With DFT (PBEsol), we obtain for ScInSSe (space group #160) a formation energy of -1.25 eV/atom.
Calculations on Ag<sub>2</sub>SiS<sub>3</sub> (space group #9) with DFT (r2SCAN) yield an electron effective mass of 0.23 m_e.